Simulation summary

Task: estimate the PW6B95-D3(BJ)//ωB97X-D3(BJ) result for the vapor-phase oxidative addition (OA) step RhCl3 + H2S → RhH(SH)Cl3 (remark: the same calculation in ωB97M-V missed its lab check on activation energies; a ground state's spin is unsure).
Answer: activation enthalpy at 298 K (from separated reactants, singlet path) 38.0 kJ/mol

Q: What does B3LYP-D4/C-PCM give for the second transition state in the aqueous cleavage of the Y-O bond of Y(OH)2(H2O)-OSi(OH)3 (a cluster model of a silicate of Y) by HF2⁻ (3 further explicit waters, etchant at 1 mol/L, a path on which the metal first binds the new group; at this point: Y-F forms)?
A: The magnitude of the imaginary frequency is 73 cm-1.

Task: estimate the DFT (PBEsol) result for a coherent periodic TiO2/SnO2 multilayer in the anatase structure with (100)-oriented layers (2 and 2 cation planes in turn, stress-free, space group Pmna, the ideal anatase cell's axes, single domain at 0 K and fixed strain) (remark: the same calculation in r2SCAN+rVV10 missed its lab check).
Answer: permittivity between fields of ±1 MV/cm (normal to the layers) 18.9, polarization induced by 1 MV/cm (normal to the layers) 1.59 μC/cm² and energy density stored at 1 MV/cm (normal to the layers) 0.79 J/cm³

Task: estimate the RPBE//rev-vdW-DF2 result for WF6* → WF5* + F* on Si-terminated tetragonal WSi2(112) with 14.5 preadsorbed Si atoms/nm² (simulation cell of 1.24 nm² in the surface plane) (remark: the search may have missed a lower arrangement of the layer; the saddle is mainly another motion than the bond's breaking; it binds differently on the clean surface; the clean surface's value is doubtful).
Answer: energy of the transition state less that on the clean surface, both relative to the gas 0.33 eV

Q: What does DFT (PBEsol) give for H diffusion along the coincidence interface of Rh(111) with TiN(001) (16:11 coincidence cell, rotation angle 4.3°, TiN strained by 2.4% and -0.8%) (remark: the same calculation in r2SCAN missed its lab check; an idealized interface)?
A: The segregation energy from its most stable site in bulk Rh (negative if bound) is -0.27 eV.

Q: What does rev-vdW-DF2//r2SCAN+rVV10 give for the etch step *OH + *OH → *O + H2O(g) (H2O forming from OH and a neighbouring OH; once the site has reacted with 2 HBr) on clean (110) surface of RuO2 (lateral cell area of 1.18 nm²) (remark: not checked against measurements; its electronic state is in doubt; other bonds change too; r2SCAN+rVV10's magnetism here may be an artefact; the initial surface may have a lower form)?
A: The reaction energy (to the separated products, at the best site found) is 1.68 eV.

Task: estimate the rev-vdW-DF2 result for the reaction Ir(C2H4)2(acac)* → Ir(C2H4)2* + acac* on Ir(111) precovered with 11.2 Al per nm² (1.61 nm² cell, acac: acetylacetonate) (remark: this method missed its lab check on clean surfaces' barriers; the surface itself rearranges; the search may have missed a lower arrangement of the layer; DFT didn't follow the whole path).
Answer: energy of the transition state relative to the gas-phase reactant -3.33 eV

Q: What does CCSD(T)//ωB97X-D3(BJ) give for e + Pt(C2H4)(CO)2 → CO + Pt(C2H4)(CO)+ + 2e (dissociative ionization, gas phase) (remark: not checked against measurements)?
A: The thermochemical threshold energy at 0 K is 9.64 eV.